Simulation summary

triclinic PtCuF₆ [P1̄], Cr_Pt center, site fraction 1/6 by HSE06 hybrid DFT (remark: doubtful) -> calculated widest gap near the Fermi level 2.468 eV